breithauptite (nickel monoantimonide), (10-10)-oriented surface, 6.9 Å thick film by PET-OMat-S (machine-learned potential) → surface energy 0.8 J/m²
θ-tantalum(III) nitride, (11-20)-oriented surface, 5.9 Å thick film by GGA-PBE → surface energy 3.0 J/m²